1. Ca-Pd-Al compound Ca₂Pd₃Al₉ (space group Cmcm, no. 63): r²SCAN EFG Vzz (Ca) -0.11 ×10²¹ V/m², (Vxx − Vyy)/Vzz at the Ca site 0.04, magnitude of the Ca quadrupole coupling constant 0.111 MHz, highest Ca NQR frequency 0.024 MHz